According to r²SCAN, La2CrGa6 (space group Fm-3m) has a mean Bader charge on lanthanum atoms of 1.42 e, a mean Bader charge on chromium atoms of 0.55 e and a mean Bader charge on gallium atoms of -0.57 e.
At the r²SCAN level, Sr11Ga4Sn3 (space group Fm-3m) shows a d ln M/d ln V of 0.29 and an incompressibility K of 29.9 GPa.
According to r²SCAN, L21 ScPd2In has a nearest-neighbour bond length d(Pd–In) of 2.83 angstrom and a nearest-neighbour bond length d(Sc–Pd) of 2.83 angstrom.
According to r²SCAN, Co4RuAl5 (space group P4/mmm) has a formation enthalpy of -0.56 eV atom⁻¹.
According to r²SCAN+rVV10, gadolinium triiodide (space group C2/m) has a Gd-projected spin moment magnitude from a calculation with spin-orbit coupling of 6.98 μ_B.
According to r²SCAN+U, Cs2FeF5 (space group P4/mmm) has a formation enthalpy of -2.91 eV atom⁻¹.
According to r²SCAN+rVV10, La8Sb4AsTe3 (space group R-3m) has a CIELAB lightness L* of 64, an a* coordinate in CIELAB color space of -2, a b* of 0.00 and a C*_ab of 2.
According to r²SCAN, MgCu2-type TmPt2 (remark: metallic, and in good metals electrons carry most of the heat) has a Pugh's ductility index (B/G) of 2.27, a longitudinal sound velocity v_L of 4.18 km s⁻¹, a transverse speed of sound of 2.20 km s⁻¹, an average sound velocity of 2.46 km s⁻¹, a characteristic Debye temperature Θ of 278 K and a lower limit of lattice thermal conductivity of 0.69 W m-1 K-1.